{"formula": "Os2B3", "sg": "P63/mmc", "xc": "HSE06", "remark": "doubtful", "elastic constant C13 [GPa]": 202.7}
{"formula": "tetragonal MnIr4Ge6", "sg": "I-42m", "xc": "PBEsol", "remark": "not the ground state", "elastic constant C13 [GPa]": 114.8, "elastic constant C33 [GPa]": 272.1, "elastic constant C44 [GPa]": 74.18, "maximum atom-resolved spin moment [μB]": 4.293, "Voigt-Reuss-Hill Poisson ratio ν_VRH": 0.318, "polycrystalline P-wave velocity [km/s]": 4.854}
{"formula": "rhombohedral Eu4MgIn3", "sg": "R-3m", "xc": "r2SCAN", "elastic constant C13 [GPa]": 9.51, "elastic constant C33 [GPa]": 81.78, "elastic constant C44 [GPa]": 16.42, "maximum atom-resolved spin moment [μB]": 6.933, "Voigt-Reuss-Hill Poisson ratio ν_VRH": 0.264, "polycrystalline P-wave velocity [km/s]": 2.994}
{"formula": "tetragonal Ti2CrIr2NiAl2", "sg": "P-4m2", "xc": "r2SCAN", "remark": "doubtful", "elastic constant C13 [GPa]": 172.4, "elastic constant C33 [GPa]": 244.9, "elastic constant C44 [GPa]": 135.9, "maximum atom-resolved spin moment [μB]": 2.280, "orbital moment of the most magnetic element [μB]": 0.037, "Voigt-Reuss-Hill Poisson ratio ν_VRH": 0.317}
{"formula": "trigonal SrGe2Te3", "sg": "P-3m1", "xc": "r2SCAN", "elastic constant C13 [GPa]": 31.77, "elastic constant C33 [GPa]": 80.03, "elastic constant C44 [GPa]": 45.58, "Voigt-Reuss-Hill Poisson ratio ν_VRH": 0.211, "polycrystalline P-wave velocity [km/s]": 3.955, "polycrystalline shear wave velocity [km/s]": 2.393}
{"formula": "trigonal Ti2MnF9", "sg": "P-3m1", "xc": "PBEsol", "elastic constant C13 [GPa]": 79.32, "elastic constant C33 [GPa]": 115.7, "elastic constant C44 [GPa]": 59.94, "maximum atom-resolved spin moment [μB]": 4.292, "Voigt-Reuss-Hill Poisson ratio ν_VRH": 0.333, "polycrystalline P-wave velocity [km/s]": 6.806}
{"formula": "tetragonal MgZrN2", "sg": "I4_1/amd", "xc": "BEEF-vdW", "elastic constant C13 [GPa]": 111.0, "elastic constant C33 [GPa]": 250.1, "elastic constant C44 [GPa]": 147.6, "Voigt-Reuss-Hill Poisson ratio ν_VRH": 0.212, "polycrystalline P-wave velocity [km/s]": 8.361, "polycrystalline shear wave velocity [km/s]": 5.054}
{"formula": "rhombohedral CaSrSTe", "sg": "R3m", "xc": "PBEsol", "elastic constant C13 [GPa]": 31.40, "elastic constant C33 [GPa]": 76.17, "elastic constant C44 [GPa]": 37.30, "Voigt-Reuss-Hill Poisson ratio ν_VRH": 0.239, "polycrystalline P-wave velocity [km/s]": 4.512, "polycrystalline shear wave velocity [km/s]": 2.641}
{"formula": "HfPdAg", "sg": "I4mm", "xc": "PBEsol", "elastic constant C13 [GPa]": 112.7, "elastic constant C33 [GPa]": 261.6, "elastic constant C44 [GPa]": 71.67, "Voigt-Reuss-Hill Poisson ratio ν_VRH": 0.337}
{"formula": "tetragonal BaVO2H", "sg": "P4/mmm", "xc": "PBEsol", "elastic constant C13 [GPa]": 67.88, "elastic constant C33 [GPa]": 178.1, "elastic constant C44 [GPa]": 78.64, "maximum atom-resolved spin moment [μB]": 1.672, "Voigt-Reuss-Hill Poisson ratio ν_VRH": 0.234, "polycrystalline P-wave velocity [km/s]": 6.289}
{"formula": "tetragonal Fr2NaLiTe2", "sg": "P-4m2", "xc": "PBEsol", "elastic constant C13 [GPa]": 12.75, "elastic constant C33 [GPa]": 24.99, "elastic constant C44 [GPa]": 6.43, "Voigt-Reuss-Hill Poisson ratio ν_VRH": 0.291, "polycrystalline P-wave velocity [km/s]": 2.283, "polycrystalline shear wave velocity [km/s]": 1.240}
{"formula": "tetragonal In2BiTe", "sg": "P4/mmm", "xc": "HSE06", "elastic constant C13 [GPa]": 19.43, "elastic constant C33 [GPa]": 107.1, "elastic constant C44 [GPa]": 17.16, "Voigt-Reuss-Hill Poisson ratio ν_VRH": 0.297}